{"compound": "GaBaN", "space_group": "C2/m, #12", "method": "r2SCAN meta-GGA", "largest atomic magnetic moment [μ_B]": 0.17, "magnetisation μ0M [T]": 0.00, "magnitude of the spin polarization at the Fermi level [%]": 0.00}
{"compound": "GaZnPt", "space_group": "P4₂/mmc, #131", "method": "r2SCAN meta-GGA", "formation enthalpy [eV atom⁻¹]": -0.54}